{"compound": "α-aluminium oxide", "space_group": "R-3c", "system": "Cl_O–Cl_O complex, charge +1, spin 1/2, about C1 symmetry, nucleus: O with 4 Al at 1.84 to 1.97 Å, 2.6 Å from the atom with the most spin", "method": "DD-PBE0 on HSE06 geometries", "remark": "this charge is never the stable one", "¹⁷O hyperfine coupling (A_xx + A_yy + A_zz)/3 [MHz]": -130, "anisotropic part b of the ¹⁷O hyperfine interaction (A∥ = a_iso + 2b) [MHz]": -12.5, "¹⁷O quadrupolar coupling constant C_Q [MHz]": 2.18, "Voronoi spin population of the atom [electrons]": 0.100}